{"formula": "clean Cu(111)", "case": "reaction HfCp(NMe2)3 → C11H22HfN3* + H* (by C-H scission; HfCp(NMe2)3 = (cyclopentadienyl)tris(dimethylamido)hafnium) at a full inhibitor layer of methanethiol (bound by MeSH → CH3S* + ½ H2; 6.1 per nm²), less one molecule per cell,, 1.48 nm² supercell", "xc": "r2SCAN+rVV10", "remark": "an unconfirmed saddle; the inhibitors move aside, over an unknown barrier", "C–H distance between the reacting atoms in the transition state [Å]": 1.83, "H–Cu distance between the reacting atoms in the transition state [Å]": 1.74, "C–Cu distance between the reacting atoms in the transition state [Å]": 3.05}
{"formula": "clean W(110)", "case": "reaction Mo(C6H6)2 → C12H11Mo* + H* (by C-H scission) at a full inhibitor layer of acetic acid (bound by AcOH → C2H3O2* + ½ H2; 7.4 per nm²), less one molecule per cell,, 1.48 nm² supercell", "xc": "r2SCAN+rVV10", "remark": "a spectator ligand has slipped on or left its metal", "C–H distance between the reacting atoms in the transition state [Å]": 2.03, "H–W distance between the reacting atoms in the transition state [Å]": 1.88, "C–W distance between the reacting atoms in the transition state [Å]": 3.50}
{"formula": "clean Ru(0001)", "case": "reaction Ru(EtCp)2 → C14H17Ru* + H* (by C-H scission; Ru(EtCp)2 = bis(ethylcyclopentadienyl)ruthenium) at a full inhibitor layer of diethyl sulfide (bound by Et2S → C2H5S* + C2H5*; 2.5 per nm²), less one molecule per cell,, 1.57 nm² supercell", "xc": "r2SCAN+rVV10", "remark": "an unconfirmed saddle; the inhibitors move aside, over an unknown barrier", "C–H distance between the reacting atoms in the transition state [Å]": 1.45, "H–Ru distance between the reacting atoms in the transition state [Å]": 1.74, "C–Ru distance between the reacting atoms in the transition state [Å]": 2.13}
{"formula": "clean Mo(110)", "case": "reaction Mo(PhEt)2 → C16H19Mo* + H* (by C-H scission; Mo(PhEt)2 = bis(ethylbenzene)molybdenum) at a full inhibitor layer of acetic acid (bound by AcOH → C2H3O* + O* + ½ H2; 3.9 per nm²), 1.54 nm² supercell", "xc": "r2SCAN+rVV10", "C–H distance between the reacting atoms in the transition state [Å]": 1.67, "H–Mo distance between the reacting atoms in the transition state [Å]": 2.00, "C–Mo distance between the reacting atoms in the transition state [Å]": 3.03}